First-principles data

At the HSE06 hybrid DFT level, O-vacancy defect near the interface of an amorphous Al2O3 film on amorphous In3GaZn2O8 (mixed Al/In coordination (2 Al, 1 In), 2.0 Å inside a-Al2O3 from interface 1) (remark: one site in one model; a metastable level; includes a wider rearrangement of the stack; not converged with the cell's size; this method missed its lab check) shows a (+1/0) charge transition level above the a-In3GaZn2O8 VBM of 2.20 eV, an EC − Et (+1/0, a-In3GaZn2O8) of 0.06 eV, a (+1/0) charge transition level above the a-Al2O3 VBM of 2.13 eV and an EC − Et (+1/0, a-Al2O3) of 3.31 eV. At the TASK level, an O vacancy with 2 N in place of 2 O beside it near the interface of amorphous HfO2 on amorphous In3GaZn2O8 (0.5 Å into the amorphous In3GaZn2O8 from interface 1) (remark: one site in one model; the defect moves or rebonds away from this site; includes a wider rearrangement of the stack; the same calculation in HSE06 missed its lab check) shows a (+3/0) charge transition level above the a-In3GaZn2O8 VBM of 1.04 eV.